Compound	Symmetry	Case	Functional	Remark	Result
Hf2Zr2As	P-3m1	-	r2SCAN meta-GGA	-	formation energy -0.3 eV per atom
V3Cr	P4/mmm	with the lattice vectors of Ta3Cr	r2SCAN meta-GGA	doubtful	electronic DOS in a window of about ±0.2 eV centered on the Fermi energy 1.158 states/eV per atom; mean Fermi speed 2.661 10⁵ m/s; spin polarization near E_F -1.43 %; maximum site-projected spin moment 2.838 Bohr magnetons
Ti2Se	P4/nmm	-	DFT-LDA	doubtful: it relaxed to a cell whose proportions differ from the given one's by over 8%	electronic DOS in a window of about ±0.2 eV centered on the Fermi energy 0.765 states/eV per atom
La4NiAl3	Pmm2	-	PET-OMat-S (machine-learned potential)	-	volume per atom 28 A^3/atom